reactant complex of the gas-phase ligand exchange Cu(P(CH3)3)(acac) + SiH2Cl2 → Cu(P(CH3)3)Cl + SiH2ClOC(CH3)(CHC(CH3)(O)), singlet; acac: acetylacetonate by ωB97X-D3(BJ) → Cu-O distance (bond that the reaction breaks) 1.99 Å, Cu-O Mayer bond order (bond that the reaction breaks) 0.63, Si-Cl distance (bond that the reaction breaks) 2.09 Å, Si-Cl Mayer bond order (bond that the reaction breaks) 1.03, Cu-Cl distance (bond that the reaction forms) 3.35 Å, Cu-Cl Mayer bond order (bond that the reaction forms) 0.00
reactant complex of the gas-phase protolysis Cu(dmap)2 + CH3OH → Cu(CH3O)(dmap) + Hdmap, doublet; Hdmap: 1-dimethylamino-2-propanol, dmap: 1-dimethylamino-2-propoxide by ωB97X-D3(BJ) → Cu-O distance (bond that the reaction breaks) 1.91 Å, Cu-O Mayer bond order (bond that the reaction breaks) 1.08, H-O distance (bond that the reaction breaks) 0.99 Å, H-O Mayer bond order (bond that the reaction breaks) 0.88, Cu-O distance (bond that the reaction forms) 3.14 Å, Cu-O Mayer bond order (bond that the reaction forms) 0.04